Simulation summary

- Zr (space group P63/mmc, hexagonal), B–vacancy complex, nearest neighbors of B: 6 Zr: r2SCAN+rVV10 on rescaled r2SCAN geometries (remark: not checked against measurements; a site further from the vacancy may bind it more) binding energy of interstitial boron to the vacancy excluding ZPE (positive for attraction) -0.04 eV, B–vacancy binding energy (relative to interstitial B, positive for attraction, with r2SCAN ZPE correction) -0.04 eV